Simulation summary

DFT (r2SCAN) predicts that amorphous SiO2/HfO2 with an oxide layer of 50% Ba and 50% Ho (remark: a learned potential made the glass) has a ΔVth of -0.842 V, a change in thickness on adding the layer of 2.82 Å and a formation energy per cation from the crystalline oxide of -0.800 eV. DFT (r2SCAN) predicts that the amorphous SiO2/HfO2 interface modified by an oxide layer of 75 at.% La and 25 at.% Cs on a cation basis (remark: a learned potential made the glass) has a ΔVth of -0.887 V, a change in thickness on adding the layer of 3.19 Å and a formation energy per cation from the crystalline oxide of -0.824 eV. DFT (r2SCAN) gives amorphous SiO2/HfO2 with an oxide layer of Mg (remark: a learned potential made the glass) a ΔVth of -0.404 V, a change in thickness on adding the layer of 1.50 Å and a formation energy per cation from the crystalline oxide of 0.069 eV. DFT (r2SCAN) predicts that the amorphous SiO2/HfO2 interface modified by an oxide layer of 75 at.% Dy and 25 at.% Ge on a cation basis (remark: a learned potential made the glass) has a ΔVth of -0.312 V, a change in thickness on adding the layer of 2.56 Å and a formation energy per cation from the crystalline oxide of -0.002 eV.